- Nb2PdAl3 (space group P63/mmc): r2SCAN net spin moment 0.0 μB/atom
- Ti13O22 (space group P-1): r2SCAN (remark: the magnetic order is undecided) net spin moment 0.2 μB/atom
- USbSe4 (space group C2/m): r2SCAN energy barrier for interlayer sliding 0.62 meV/Å², barrier height for layer gliding (at the higher-barrier gap where there are two) 0.62 meV/Å²
- tetragonal perovskite PbTiO3: HSE06 theoretical band gap 3.1 eV